Simulation summary

Within r2SCAN, ScZr3N4 in Pm-3m (spin-orbit: if heavy) is found to have a minimum over directions of the phonon-limited resistivity ρ at 300 K (r2SCAN, with SOC correction if any) of 12.72 micro-ohm cm, a ρ_max/ρ_min over directions (r2SCAN, SOC-corrected where applicable) of 1.00, a phonon-limited electrical resistivity at 77 K from the Ziman formula of 0.96 micro-ohm cm, a d ln ρe-ph/dT at T = 300 K (r2SCAN, SOC-corrected where applicable) of 0.446 % per K, a r2SCAN Drude scattering time τ of electrons at 300 K, including any SOC correction of 6.5 fs and a ħω_p (r2SCAN, incl. any SOC correction) of 7.72 eV.
Ni2GaAl2 in P3m1 (spin-orbit: if heavy) was studied in r2SCAN, where its minimum over directions of the phonon-limited resistivity ρ at 300 K (r2SCAN, with SOC correction if any) equals 5.00 micro-ohm cm, its ρ_max/ρ_min over directions (r2SCAN, SOC-corrected where applicable) equals 1.31, its Ziman resistivity ρe-ph at T = 77 K (r²SCAN plus SOC correction, if any) equals 0.54 micro-ohm cm, its d ln ρe-ph/dT at T = 300 K (r2SCAN, SOC-corrected where applicable) equals 0.395 % per K, its r2SCAN Drude scattering time τ of electrons at 300 K, including any SOC correction equals 30.0 fs and its ħω_p (r2SCAN, incl. any SOC correction) equals 5.48 eV.
Ru4AlSi3 in P4/mmm (spin-orbit: if heavy) was studied in r2SCAN, where its minimum over directions of the phonon-limited resistivity ρ at 300 K (r2SCAN, with SOC correction if any) equals 5.08 micro-ohm cm, its ρ_max/ρ_min over directions (r2SCAN, SOC-corrected where applicable) equals 1.16, its Ziman resistivity ρe-ph at T = 77 K (r²SCAN plus SOC correction, if any) equals 0.83 micro-ohm cm, its d ln ρe-ph/dT at T = 300 K (r2SCAN, SOC-corrected where applicable) equals 0.378 % per K, its r2SCAN Drude scattering time τ of electrons at 300 K, including any SOC correction equals 27.7 fs and its ħω_p (r2SCAN, incl. any SOC correction) equals 5.76 eV.
Within r2SCAN, Mg2TiAlB8 in Pmmm (spin-orbit: if heavy) is found to have a minimum over directions of the phonon-limited resistivity ρ at 300 K (r2SCAN, with SOC correction if any) of 11.74 micro-ohm cm, a ρ_max/ρ_min over directions (r2SCAN, SOC-corrected where applicable) of 1.17, a Ziman resistivity ρe-ph at T = 77 K (r²SCAN plus SOC correction, if any) of 0.36 micro-ohm cm, a d ln ρe-ph/dT at T = 300 K (r2SCAN, SOC-corrected where applicable) of 0.565 % per K, a r2SCAN Drude scattering time τ of electrons at 300 K, including any SOC correction of 24.8 fs and a ħω_p (r2SCAN, incl. any SOC correction) of 3.97 eV.
In3Se4 in R-3m (spin-orbit: if heavy) was studied in r2SCAN, where its minimum over directions of the phonon-limited resistivity ρ at 300 K (r2SCAN, with SOC correction if any) equals 70.08 micro-ohm cm, its ρ_max/ρ_min over directions (r2SCAN, SOC-corrected where applicable) equals 7.52, its phonon-limited electrical resistivity at 77 K from the Ziman formula equals 22.41 micro-ohm cm, its d ln ρe-ph/dT at T = 300 K (r2SCAN, SOC-corrected where applicable) equals 0.340 % per K, its r2SCAN Drude scattering time τ of electrons at 300 K, including any SOC correction equals 4.5 fs and its ħω_p (r2SCAN, incl. any SOC correction) equals 3.31 eV.
Sc2AsSe in P63/mmc (spin-orbit: if heavy) was studied in r2SCAN, where its minimum over directions of the phonon-limited resistivity ρ at 300 K (r2SCAN, with SOC correction if any) equals 19.99 micro-ohm cm, its ρ_max/ρ_min over directions (r2SCAN, SOC-corrected where applicable) equals 3.86, its phonon-limited electrical resistivity at 77 K from the Ziman formula equals 2.99 micro-ohm cm, its d ln ρe-ph/dT at T = 300 K (r2SCAN, SOC-corrected where applicable) equals 0.381 % per K, its r2SCAN Drude scattering time τ of electrons at 300 K, including any SOC correction equals 14.1 fs and its ħω_p (r2SCAN, incl. any SOC correction) equals 3.61 eV.
Within r2SCAN, TiN is found to have a minimum over directions of the phonon-limited resistivity ρ at 300 K (r2SCAN, with SOC correction if any) of 16.48 micro-ohm cm.
Sc3B3N in P-3m1 (spin-orbit: if heavy) was studied in r2SCAN, where its minimum over directions of the phonon-limited resistivity ρ at 300 K (r2SCAN, with SOC correction if any) equals 12.73 micro-ohm cm, its ρ_max/ρ_min over directions (r2SCAN, SOC-corrected where applicable) equals 10.64, its Ziman resistivity ρe-ph at T = 77 K (r²SCAN plus SOC correction, if any) equals 0.54 micro-ohm cm, its d ln ρe-ph/dT at T = 300 K (r2SCAN, SOC-corrected where applicable) equals 0.524 % per K, its electron momentum relaxation time at 300 K (Drude model) equals 22.5 fs and its r2SCAN plasma frequency equals 3.45 eV.
Sc5GaS4 in I4/m was studied in r2SCAN, where its minimum over directions of the phonon-limited resistivity ρ at 300 K (r2SCAN, with SOC correction if any) equals 23.67 micro-ohm cm.
Ti2CN in R-3m (spin-orbit: if heavy) was studied in r2SCAN, where its minimum over directions of the phonon-limited resistivity ρ at 300 K (r2SCAN, with SOC correction if any) equals 12.73 micro-ohm cm, its ρ_max/ρ_min over directions (r2SCAN, SOC-corrected where applicable) equals 1.06, its Ziman resistivity ρe-ph at T = 77 K (r²SCAN plus SOC correction, if any) equals 0.59 micro-ohm cm, its d ln ρe-ph/dT at T = 300 K (r2SCAN, SOC-corrected where applicable) equals 0.498 % per K, its r2SCAN Drude scattering time τ of electrons at 300 K, including any SOC correction equals 9.4 fs and its ħω_p (r2SCAN, incl. any SOC correction) equals 6.33 eV.
Sc3SiB5 in R32 (spin-orbit: if heavy) was studied in r2SCAN, where its minimum over directions of the phonon-limited resistivity ρ at 300 K (r2SCAN, with SOC correction if any) equals 8.26 micro-ohm cm, its ρ_max/ρ_min over directions (r2SCAN, SOC-corrected where applicable) equals 1.23, its phonon-limited electrical resistivity at 77 K from the Ziman formula equals 0.30 micro-ohm cm, its d ln ρe-ph/dT at T = 300 K (r2SCAN, SOC-corrected where applicable) equals 0.514 % per K, its r2SCAN Drude scattering time τ of electrons at 300 K, including any SOC correction equals 18.8 fs and its ħω_p (r2SCAN, incl. any SOC correction) equals 5.44 eV.
Cu3BeS4 in I-42m (spin-orbit: if heavy) was studied in r2SCAN, where its minimum over directions of the phonon-limited resistivity ρ at 300 K (r2SCAN, with SOC correction if any) equals 22.76 micro-ohm cm, its ρ_max/ρ_min over directions (r2SCAN, SOC-corrected where applicable) equals 1.14, its phonon-limited electrical resistivity at 77 K from the Ziman formula equals 3.58 micro-ohm cm, its d ln ρe-ph/dT at T = 300 K (r2SCAN, SOC-corrected where applicable) equals 0.384 % per K, its r2SCAN Drude scattering time τ of electrons at 300 K, including any SOC correction equals 15.8 fs and its ħω_p (r2SCAN, incl. any SOC correction) equals 3.53 eV.
Y3C2 in P-3m1 was studied in r2SCAN, where its minimum over directions of the phonon-limited resistivity ρ at 300 K (r2SCAN, with SOC correction if any) equals 29.15 micro-ohm cm.
Zr2B2C in P63/mmc (spin-orbit: if heavy) was studied in r2SCAN, where its minimum over directions of the phonon-limited resistivity ρ at 300 K (r2SCAN, with SOC correction if any) equals 7.73 micro-ohm cm, its ρ_max/ρ_min over directions (r2SCAN, SOC-corrected where applicable) equals 1.43, its Ziman resistivity ρe-ph at T = 77 K (r²SCAN plus SOC correction, if any) equals 0.48 micro-ohm cm, its temperature coefficient of resistivity (TCR) due to electron-phonon scattering at 300 K equals 0.517 % per K, its r2SCAN Drude scattering time τ of electrons at 300 K, including any SOC correction equals 36.9 fs and its ħω_p (r2SCAN, incl. any SOC correction) equals 3.70 eV.
Within r2SCAN, Sc8MoB12O3 in P-3m1 (spin-orbit: if heavy) is found to have a minimum over directions of the phonon-limited resistivity ρ at 300 K (r2SCAN, with SOC correction if any) of 37.53 micro-ohm cm, a ρ_max/ρ_min over directions (r2SCAN, SOC-corrected where applicable) of 9.19, a Ziman resistivity ρe-ph at T = 77 K (r²SCAN plus SOC correction, if any) of 5.23 micro-ohm cm, a temperature coefficient of resistivity (TCR) due to electron-phonon scattering at 300 K of 0.448 % per K, a r2SCAN Drude scattering time τ of electrons at 300 K, including any SOC correction of 11.3 fs and a ħω_p (r2SCAN, incl. any SOC correction) of 2.85 eV.
Ti2V2AlC3 in P63/mmc (spin-orbit: if heavy) was studied in r2SCAN, where its minimum over directions of the phonon-limited resistivity ρ at 300 K (r2SCAN, with SOC correction if any) equals 18.16 micro-ohm cm, its ρ_max/ρ_min over directions (r2SCAN, SOC-corrected where applicable) equals 3.66, its Ziman resistivity ρe-ph at T = 77 K (r²SCAN plus SOC correction, if any) equals 1.10 micro-ohm cm, its d ln ρe-ph/dT at T = 300 K (r2SCAN, SOC-corrected where applicable) equals 0.521 % per K, its r2SCAN Drude scattering time τ of electrons at 300 K, including any SOC correction equals 20.6 fs and its ħω_p (r2SCAN, incl. any SOC correction) equals 3.15 eV.
Within r2SCAN, Nb3Ga2 in P4/mbm (spin-orbit: if heavy) is found to have a minimum over directions of the phonon-limited resistivity ρ at 300 K (r2SCAN, with SOC correction if any) of 12.08 micro-ohm cm, a ρ_max/ρ_min over directions (r2SCAN, SOC-corrected where applicable) of 2.14, a Ziman resistivity ρe-ph at T = 77 K (r²SCAN plus SOC correction, if any) of 2.54 micro-ohm cm, a d ln ρe-ph/dT at T = 300 K (r2SCAN, SOC-corrected where applicable) of 0.371 % per K, a r2SCAN Drude scattering time τ of electrons at 300 K, including any SOC correction of 18.8 fs and a r2SCAN plasma frequency of 3.72 eV.
Zr3B4P in P-6m2 (spin-orbit: if heavy) was studied in r2SCAN, where its minimum over directions of the phonon-limited resistivity ρ at 300 K (r2SCAN, with SOC correction if any) equals 11.14 micro-ohm cm, its ρ_max/ρ_min over directions (r2SCAN, SOC-corrected where applicable) equals 5.13, its phonon-limited electrical resistivity at 77 K from the Ziman formula equals 1.02 micro-ohm cm, its d ln ρe-ph/dT at T = 300 K (r2SCAN, SOC-corrected where applicable) equals 0.459 % per K, its r2SCAN Drude scattering time τ of electrons at 300 K, including any SOC correction equals 19.9 fs and its ħω_p (r2SCAN, incl. any SOC correction) equals 4.02 eV.
Ni3CuP8 in C2/m (spin-orbit: if heavy) was studied in r2SCAN, where its minimum over directions of the phonon-limited resistivity ρ at 300 K (r2SCAN, with SOC correction if any) equals 14.29 micro-ohm cm, its ρ_max/ρ_min over directions (r2SCAN, SOC-corrected where applicable) equals 1.79, its phonon-limited electrical resistivity at 77 K from the Ziman formula equals 1.76 micro-ohm cm, its d ln ρe-ph/dT at T = 300 K (r2SCAN, SOC-corrected where applicable) equals 0.412 % per K, its r2SCAN Drude scattering time τ of electrons at 300 K, including any SOC correction equals 21.6 fs and its ħω_p (r2SCAN, incl. any SOC correction) equals 3.48 eV.
LiMgTi4N6 in Pmmm (spin-orbit: if heavy) was studied in r2SCAN, where its minimum over directions of the phonon-limited resistivity ρ at 300 K (r2SCAN, with SOC correction if any) equals 35.83 micro-ohm cm, its ρ_max/ρ_min over directions (r2SCAN, SOC-corrected where applicable) equals 3.06, its Ziman resistivity ρe-ph at T = 77 K (r²SCAN plus SOC correction, if any) equals 2.52 micro-ohm cm, its temperature coefficient of resistivity (TCR) due to electron-phonon scattering at 300 K equals 0.478 % per K, its r2SCAN Drude scattering time τ of electrons at 300 K, including any SOC correction equals 10.7 fs and its ħω_p (r2SCAN, incl. any SOC correction) equals 3.08 eV.
Within r2SCAN, Zr2B3 in Cmcm (spin-orbit: if heavy) is found to have a minimum over directions of the phonon-limited resistivity ρ at 300 K (r2SCAN, with SOC correction if any) of 13.62 micro-ohm cm, a ρ_max/ρ_min over directions (r2SCAN, SOC-corrected where applicable) of 2.10, a Ziman resistivity ρe-ph at T = 77 K (r²SCAN plus SOC correction, if any) of 1.54 micro-ohm cm, a temperature coefficient of resistivity (TCR) due to electron-phonon scattering at 300 K of 0.451 % per K, a r2SCAN Drude scattering time τ of electrons at 300 K, including any SOC correction of 14.4 fs and a ħω_p (r2SCAN, incl. any SOC correction) of 4.09 eV.
Within r2SCAN, Ti3N in R-3c (spin-orbit: if heavy) is found to have a minimum over directions of the phonon-limited resistivity ρ at 300 K (r2SCAN, with SOC correction if any) of 53.91 micro-ohm cm, a ρ_max/ρ_min over directions (r2SCAN, SOC-corrected where applicable) of 2.00, a phonon-limited electrical resistivity at 77 K from the Ziman formula of 7.65 micro-ohm cm, a d ln ρe-ph/dT at T = 300 K (r2SCAN, SOC-corrected where applicable) of 0.407 % per K, a r2SCAN Drude scattering time τ of electrons at 300 K, including any SOC correction of 7.8 fs and a ħω_p (r2SCAN, incl. any SOC correction) of 2.79 eV.
Within r2SCAN, NbRu4Ga3 in Im-3m (spin-orbit: if heavy) is found to have a minimum over directions of the phonon-limited resistivity ρ at 300 K (r2SCAN, with SOC correction if any) of 10.63 micro-ohm cm, a ρ_max/ρ_min over directions (r2SCAN, SOC-corrected where applicable) of 1.00, a Ziman resistivity ρe-ph at T = 77 K (r²SCAN plus SOC correction, if any) of 1.51 micro-ohm cm, a d ln ρe-ph/dT at T = 300 K (r2SCAN, SOC-corrected where applicable) of 0.366 % per K, a r2SCAN Drude scattering time τ of electrons at 300 K, including any SOC correction of 20.7 fs and a ħω_p (r2SCAN, incl. any SOC correction) of 4.72 eV.
NaNiAl4As2 in R-3m (spin-orbit: if heavy) was studied in r2SCAN, where its minimum over directions of the phonon-limited resistivity ρ at 300 K (r2SCAN, with SOC correction if any) equals 14.65 micro-ohm cm, its ρ_max/ρ_min over directions (r2SCAN, SOC-corrected where applicable) equals 41.42, its Ziman resistivity ρe-ph at T = 77 K (r²SCAN plus SOC correction, if any) equals 2.00 micro-ohm cm, its d ln ρe-ph/dT at T = 300 K (r2SCAN, SOC-corrected where applicable) equals 0.409 % per K, its r2SCAN Drude scattering time τ of electrons at 300 K, including any SOC correction equals 23.9 fs and its ħω_p (r2SCAN, incl. any SOC correction) equals 3.07 eV.
Within r2SCAN, CoNi3Si8 in I4/mmm (spin-orbit: if heavy) is found to have a minimum over directions of the phonon-limited resistivity ρ at 300 K (r2SCAN, with SOC correction if any) of 6.76 micro-ohm cm, a ρ_max/ρ_min over directions (r2SCAN, SOC-corrected where applicable) of 1.02, a Ziman resistivity ρe-ph at T = 77 K (r²SCAN plus SOC correction, if any) of 0.63 micro-ohm cm, a d ln ρe-ph/dT at T = 300 K (r2SCAN, SOC-corrected where applicable) of 0.420 % per K, an electron momentum relaxation time at 300 K (Drude model) of 31.0 fs and a r2SCAN plasma frequency of 4.81 eV.
Within r2SCAN, Ti2CuAl5 in P4/mmm (spin-orbit: if heavy) is found to have a minimum over directions of the phonon-limited resistivity ρ at 300 K (r2SCAN, with SOC correction if any) of 7.62 micro-ohm cm, a ρ_max/ρ_min over directions (r2SCAN, SOC-corrected where applicable) of 1.33, a Ziman resistivity ρe-ph at T = 77 K (r²SCAN plus SOC correction, if any) of 0.74 micro-ohm cm, a d ln ρe-ph/dT at T = 300 K (r2SCAN, SOC-corrected where applicable) of 0.411 % per K, a r2SCAN Drude scattering time τ of electrons at 300 K, including any SOC correction of 25.0 fs and a ħω_p (r2SCAN, incl. any SOC correction) of 4.63 eV.
YGaH in Cmcm (spin-orbit: if heavy) was studied in r2SCAN, where its minimum over directions of the phonon-limited resistivity ρ at 300 K (r2SCAN, with SOC correction if any) equals 23.33 micro-ohm cm, its ρ_max/ρ_min over directions (r2SCAN, SOC-corrected where applicable) equals 1.57, its Ziman resistivity ρe-ph at T = 77 K (r²SCAN plus SOC correction, if any) equals 4.83 micro-ohm cm, its d ln ρe-ph/dT at T = 300 K (r2SCAN, SOC-corrected where applicable) equals 0.397 % per K, its electron momentum relaxation time at 300 K (Drude model) equals 8.3 fs and its r2SCAN plasma frequency equals 4.51 eV.
Within r2SCAN, Zr3O in P6322 is found to have a minimum over directions of the phonon-limited resistivity ρ at 300 K (r2SCAN, with SOC correction if any) of 64.64 micro-ohm cm.
Within r2SCAN, Sc4GeAs3 in Cmmm (spin-orbit: if heavy) is found to have a minimum over directions of the phonon-limited resistivity ρ at 300 K (r2SCAN, with SOC correction if any) of 22.26 micro-ohm cm, a ρ_max/ρ_min over directions (r2SCAN, SOC-corrected where applicable) of 1.23, a Ziman resistivity ρe-ph at T = 77 K (r²SCAN plus SOC correction, if any) of 3.44 micro-ohm cm, a d ln ρe-ph/dT at T = 300 K (r2SCAN, SOC-corrected where applicable) of 0.373 % per K, a r2SCAN Drude scattering time τ of electrons at 300 K, including any SOC correction of 18.3 fs and a ħω_p (r2SCAN, incl. any SOC correction) of 3.25 eV.
Within r2SCAN, Sc3AsSe2 in C2/c (spin-orbit: if heavy) is found to have a minimum over directions of the phonon-limited resistivity ρ at 300 K (r2SCAN, with SOC correction if any) of 21.63 micro-ohm cm, a ρ_max/ρ_min over directions (r2SCAN, SOC-corrected where applicable) of 1.64, a Ziman resistivity ρe-ph at T = 77 K (r²SCAN plus SOC correction, if any) of 3.54 micro-ohm cm, a d ln ρe-ph/dT at T = 300 K (r2SCAN, SOC-corrected where applicable) of 0.370 % per K, a r2SCAN Drude scattering time τ of electrons at 300 K, including any SOC correction of 10.0 fs and a ħω_p (r2SCAN, incl. any SOC correction) of 4.29 eV.
Within r2SCAN, TiMoSi4 in F222 (spin-orbit: if heavy) is found to have a minimum over directions of the phonon-limited resistivity ρ at 300 K (r2SCAN, with SOC correction if any) of 22.13 micro-ohm cm, a ρ_max/ρ_min over directions (r2SCAN, SOC-corrected where applicable) of 1.26, a Ziman resistivity ρe-ph at T = 77 K (r²SCAN plus SOC correction, if any) of 1.99 micro-ohm cm, a d ln ρe-ph/dT at T = 300 K (r2SCAN, SOC-corrected where applicable) of 0.415 % per K, a r2SCAN Drude scattering time τ of electrons at 300 K, including any SOC correction of 18.5 fs and a r2SCAN plasma frequency of 3.22 eV.
Within r2SCAN, C11b NbSi2 in I4/mmm (spin-orbit: if heavy) is found to have a minimum over directions of the phonon-limited resistivity ρ at 300 K (r2SCAN, with SOC correction if any) of 10.95 micro-ohm cm, a ρ_max/ρ_min over directions (r2SCAN, SOC-corrected where applicable) of 1.28, a Ziman resistivity ρe-ph at T = 77 K (r²SCAN plus SOC correction, if any) of 0.93 micro-ohm cm, a d ln ρe-ph/dT at T = 300 K (r2SCAN, SOC-corrected where applicable) of 0.409 % per K, a r2SCAN Drude scattering time τ of electrons at 300 K, including any SOC correction of 13.8 fs and a ħω_p (r2SCAN, incl. any SOC correction) of 5.47 eV.